Calculated properties

freestanding (011)-oriented HfO$_{2}$ thin film 8 cation layers thick, cut from the ferroelectric orthorhombic Pca2_1 phase, polar axis c, with 3 × (O replaced by 2 F) on each face per 37 Å² cell; r2SCAN+rVV10 (remark: not checked against measurements); spacing between cation layers 1 and 2 (counted from the polarization's positive face): 1.581 Å
a free-standing (110) film of 12 cation layers cut from anatase (I41/amd) TiO2, with 1 HF taken up on each face per 25 Å² cell; r2SCAN+rVV10 (remark: not checked against measurements); spacing between cation layers 1 and 2 (counted from the surface, mean of both faces): 1.188 Å; spacing between cation layers 2 and 3 (counted from the surface, mean of both faces): 1.414 Å; spacing between cation layers 3 and 4 (counted from the surface, mean of both faces): 1.277 Å; spacing between cation layers 4 and 5 (counted from the surface, mean of both faces): 1.378 Å; spacing between cation layers 5 and 6 (counted from the surface, mean of both faces): 1.296 Å; spacing between cation layers 6 and 7 (counted from the surface, mean of both faces): 1.370 Å
a free-standing (0001) film of 6 cation layers cut from wurtzite (P63mc) GaN, 2×2 cell, with 1 × (Cl⁻ added on the positive face and H⁺ added on the negative face) per 35 Å² cell; r2SCAN+rVV10 (remark: not checked against measurements; without spin, though a triplet is lower in r2SCAN+rVV10; it may have no barrier to the lower form; only metastable); spacing between cation layers 1 and 2 (counted from the polarization's positive face): 2.572 Å; spacing between cation layers 2 and 3 (counted from the polarization's positive face): 2.585 Å; spacing between cation layers 3 and 4 (counted from the polarization's positive face): 2.579 Å; spacing between cation layers 4 and 5 (counted from the polarization's positive face): 2.582 Å; spacing between cation layers 5 and 6 (counted from the polarization's positive face): 2.595 Å
freestanding (011)-oriented ZrO$_{2}$ thin film 6 cation layers thick, cut from the ferroelectric orthorhombic Pca2_1 phase, polar axis c, bare; r2SCAN+rVV10 (remark: not checked against measurements; it may have no barrier to the lower form; only metastable); spacing between cation layers 1 and 2 (counted from the polarization's positive face): 1.726 Å; spacing between cation layers 2 and 3 (counted from the polarization's positive face): 1.844 Å; spacing between cation layers 3 and 4 (counted from the polarization's positive face): 1.693 Å; spacing between cation layers 4 and 5 (counted from the polarization's positive face): 2.005 Å; spacing between cation layers 5 and 6 (counted from the polarization's positive face): 1.489 Å